DFT results

Task: estimate the PET-OMAD-S (machine-learned potential) result for Zn2SnTe4 [I-42m].
Answer: elastic constant C$_{11}$ -110.5 GPa, elastic constant C$_{12}$ -137.4 GPa, elastic constant C$_{13}$ 74.62 GPa, elastic constant C$_{33}$ 49.89 GPa and elastic constant C$_{44}$ 24.94 GPa

Q: What does MS1 give for copper germanium telluride [Imm2, orthorhombic] (uniaxially strained by +1% along [001], zero transverse strain)?
A: The computed E$_{g}$ is 0.00 eV.